InZr<sub>5</sub> (P-62m, no. 189), Mo at the Zr position (next to 2 In and 10 Zr), 1 in 30 by r²SCAN+SOC (remark: doubtful: it includes the strain energy of another functional's geometry) -> substitution energy 0.9 eV
CoPb<sub>3</sub>Zr<sub>5</sub> (P6<sub>3</sub>/mcm, no. 193), Al at the Co position, 1 in 4 by DFT-LDA (remark: doubtful: it includes the strain energy of another functional's geometry) -> substitution energy -0.5 eV
Al<sub>2</sub>O<sub>3</sub>(010) surface (C2/c, no. 15), 11.5 Å film by MACE-MPA-0 (machine-learned potential) -> E<sub>surf</sub> 1.5 J/m^2 [lab value: Al2O3 (phase not stated): mean surface energy = 0.905 J/m² (face)]
Hg<sub>3</sub>SSe<sub>2</sub> (Cmc2<sub>1</sub>, no. 36) by PET-OMAD-S (machine-learned potential) -> heat of formation -0.2 eV atom⁻¹
Ba<sub>2</sub>N<sub>3</sub>P(110) surface (Cmcm, no. 63), 16.4 Å film by SCAN -> E<sub>vac</sub> − E<sub>CBM</sub> 1.3 eV
Al<sub>2</sub>SiZr(100) surface (I4/mmm, no. 139), 7.7 Å film by MS-PBEl -> computed VBM–CBM gap 0.0 eV
Co<sub>5</sub>Fe<sub>3</sub> (P4mm, no. 99), Mo at the Fe position (site 1 of 3), 1 in 12 by MACE-MPA-0 (machine-learned potential) -> substitution energy 1.0 eV
Ag<sub>2</sub>AsS<sub>3</sub>(010) surface (Imm2, no. 44), 5.7 Å film by r²SCAN+D3(BJ)-ATM -> workfunction 5.5 eV